Simulation summary

Formula  Space group  System  Theory  Remark  Result
4H-SiC  P63mc  interstitial Ta, 4H polytype, charge 0, spin 1/2, about C3v symmetry, nucleus: Si with 4 C at 1.86 to 1.88 Å, 4.98 Å from the atom with the most spin, mean of 3 alike  r2SCAN on HSE06 geometries  -  net spin on the atom (in its Voronoi cell) 0.004 electrons
Si  -  substitutional B impurity adjacent to a substitutional S impurity (BSi–SSi), charge 0, spin 1/2, about C3v symmetry, nucleus: Si with 4 Si at 2.35 to 2.38 Å, 3.79 Å from the atom with the most spin, mean of 6 alike  DFT-HSE06  probably depends on the cell's size  net spin on the atom (in its Voronoi cell) 0.011 electrons; net s spin on the atom (in its PAW sphere) 0.001 electrons; net p spin on the atom (in its PAW sphere) 0.002 electrons